{"formula": "dissociation of adsorbed Si3H8 into adsorbed SiH3SiH2 and SiH3 on the Si-terminated (112) surface of tetragonal WSi2 carrying 8.0 Cl atoms per nm²", "case": "1.24 nm² cell", "xc": "harmonic transition-state theory on optB88-vdW//rev-vdW-DF2", "remark": "the same calculation in rev-vdW-DF2 missed its lab check on clean surfaces' barriers; the layer has a lower arrangement that the search missed; the surface itself rearranges; counts from the reactant's rearranged layer; the top may be too high, as its layer is in a higher form than the reactant's; may include a further rebuilding of the surface", "log10 of the reactive sticking probability at 300 °C, assuming no blocking by the layer": -20.5}